## Zr6Rh5Au (Immm)
DFT-r2SCAN results
calculated energy gap: 0.00 eV

## Cs2AuHCl6 (I4/mmm)
r2SCAN+rVV10 results
E_hull: 0.0 meV per atom
cohesive energy (E_coh): 2.92 eV atom⁻¹
density: 4.09 g/cc
formation energy E_f calculated with spin–orbit coupling (SOC): -1.365 eV atom⁻¹

## Cu15AuAl4 (P4/mmm)
DFT-r2SCAN results
3d-projected electron count per Cu site in the occupied bands: 9.8
DOS-weighted average of E − EF over occupied Cu 3d states: -3.38 eV
5d-projected electron count per Au site in the occupied bands: 9.7
DOS-weighted average of E − EF over occupied Au 5d states: -5.22 eV
3p-projected electron count per Al site in the occupied bands: 2.7
DOS-weighted average of E − EF over occupied Al 3p states: -4.13 eV

## Fe3Rh4In (P4/mmm)
DFT-r2SCAN results
modulus of rigidity: 70.1 GPa
elastic modulus: 188 GPa
Poisson ratio (ν): 0.34
density: 10.1 g/cc
bulk modulus of elasticity: 199 GPa
AU: 1.2